DFT results

[rMS-RPBEl] tetragonal CaPdBN (P4/nmm), (110) biaxial strain, ε = +2%: mean in-plane stress (negative in compression) = 5.138 GPa
[SevenNet-0 (machine-learned potential)] monoclinic MnFe4Pt3 (Pm), +2% biaxial strain parallel to (001), zero out-of-plane strain (remark: doubtful): mean in-plane stress (negative in compression) = 3.794 GPa
[r²SCAN+SOC] trigonal Mg3Pd4Ga2 (P-3m1), +2.4% biaxial strain parallel to (0001), zero out-of-plane strain: mean in-plane stress (negative in compression) = 5.884 GPa
[r2SCAN] scheelite LuNbO4 (I41/a), +2.4% biaxial strain in the (001) plane: mean in-plane stress (negative in compression) = 7.906 GPa
[PBEsol] cubic K3SbO4 (P-43n), -4.5% biaxial strain parallel to (001), zero out-of-plane strain: mean in-plane stress (negative in compression) = -4.783 GPa
[rSCAN] tetragonal SrMg6Al2 (P4/mmm), (001) biaxial strain, ε = +1.5%: mean in-plane stress (negative in compression) = 0.442 GPa
[PBEsol] Al3B2Sb5 (I-4m2), -4.5% biaxial strain in the (001) plane, other dimensions held: mean in-plane stress (negative in compression) = -8.387 GPa
[TPSSh] hexagonal CaSb (P63/mmc), (0001) biaxial strain, ε = +4.5%: mean in-plane stress (negative in compression) = 3.312 GPa
[HSE03] L10 CoPt (P4/mmm), -2.25% biaxial strain in the (001) plane: mean in-plane stress (negative in compression) = -3.299 GPa
[PET-MAD-S 1.6+D3(BJ) (machine-learned potential)] triclinic C6H14P4O4Te2 (P-1), (001) biaxial strain, ε = +1.2%: mean in-plane stress (negative in compression) = 0.196 GPa
[r2SCAN] TiMo2TaSi4 (Pmm2), -2.4% biaxial strain in the (100) plane: mean in-plane stress (negative in compression) = -6.375 GPa
[r2SCAN] Pb3CdSeTe3 (Cm), +3% biaxial strain in the (001) plane, other dimensions held: mean in-plane stress (negative in compression) = 2.793 GPa